Calculated properties

* entrance-channel complex of the protolysis IrF6(g) + (CH3)2NNH2(g) → Ir(CH3N(CH3)NH)F5(g) + HF(g), quartet state: ωB97M-V//ωB97X-D3(BJ) (remark: not checked against measurements; strong spin-orbit coupling is left out) relative enthalpy ΔH at 298 K (isolated reactants taken as zero) -241.6 kJ/mol
* the reactant complex of the gas-phase insertion IrCl3 + SiF2 → Ir(SiClF2)Cl2, triplet: PBE0-D3(BJ)//ωB97X-D3(BJ) (remark: not checked against measurements; strong spin-orbit coupling is left out) relative enthalpy ΔH at 298 K (isolated reactants taken as zero) -199.6 kJ/mol